gallium mononitride, nitrogen vacancy defect, charge +2, spin 1/2, about C3v symmetry, nucleus: Ga with 4 N at 1.94 to 1.95 Å, 3.25 Å from the atom with the most spin by DD-PBE0 on HSE06 geometries (remark: this charge is never the stable one) → ⁶⁹Ga quadrupole coupling constant -4.77 MHz, spin-up minus spin-down electron count in the atom's Voronoi cell 0.003 electrons
beta-gallia (No. 12), native gallium interstitial, charge +2, spin 1/2, about Cs symmetry, nucleus: Ga with 4 O at 1.86 to 2.00 Å and 1 Ga at 2.49 Å, part of the defect, 2.49 Å from the atom with the most spin by r2SCAN on HSE06 geometries (remark: this charge is never the stable one) → ⁶⁹Ga quadrupole coupling constant -20.7 MHz, spin-up minus spin-down electron count in the atom's Voronoi cell 0.162 electrons